Within PBEsol, GaBP2 (space group R3m) (+4.5% uniaxial strain along [11-20]) is found to have a mean transverse strain ε_trans of -0.814 %.

InGaN2 (space group P-4m2) (+1.2% uniaxial strain along [001]) was studied in PBEsol, where its mean transverse strain ε_trans equals -0.452 %.

Within PBEsol, Zn2STe (space group R3m) (-1.5% uniaxial strain along [0001]) is found to have a mean transverse strain ε_trans of 0.412 %.

δ-WC (-1.2% uniaxial strain parallel to [0001]) was studied in PBEsol, where its mean transverse strain ε_trans equals 0.229 %.

Within PBEsol, InGaO₃ II (+0.8% uniaxial strain parallel to [0001]) is found to have a mean transverse strain ε_trans of -0.243 %.

Al3BN2P2 (space group P-4m2) (+1.6% uniaxial strain along [001]) was studied in r2SCAN, where its mean transverse strain ε_trans equals -0.499 %.

GaAlP2 (space group P3m1) (-2% uniaxial strain along [0001]) was studied in PBEsol, where its mean transverse strain ε_trans equals 0.405 %.

silver subfluoride (Ag₂F) (space group No. 164) (+1% uniaxial strain parallel to [11̄00]) was studied in PBEsol, where its mean transverse strain ε_trans equals -0.326 %.

rhombohedral BaTiO₃ (space group No. 160) (+1.5% uniaxial strain parallel to [0001]) was studied in PBEsol, where its mean transverse strain ε_trans equals -0.176 %.

D022 TiAl₃ (-0.8% uniaxial strain parallel to [001]) was studied in PBEsol, where its mean transverse strain ε_trans equals 0.131 %.

CdZnSe₂ (space group No. 115) (-1% uniaxial strain parallel to [001]) was studied in PBEsol (remark: doubtful), where its mean transverse strain ε_trans equals 0.383 %.

Within PBEsol, w-AlN (+3% uniaxial strain parallel to [11̄00]) is found to have a mean transverse strain ε_trans of -0.750 %.

MgCdS₂ (space group No. 156) (+1.5% uniaxial strain parallel to [0001]) was studied in PBEsol, where its mean transverse strain ε_trans equals -0.476 %.

zinc-blende ZnS (space group F-43m) (+1% uniaxial strain along [110]) was studied in PBEsol (remark: doubtful), where its mean transverse strain ε_trans equals -0.278 %.

Within PBEsol, La₂O₂Se (space group No. 164) (+0.75% uniaxial strain parallel to [0001]) is found to have a mean transverse strain ε_trans of -0.215 %.

GaAlN2 (space group R3m) (+1% uniaxial strain along [1-100]) was studied in PBEsol, where its mean transverse strain ε_trans equals -0.245 %.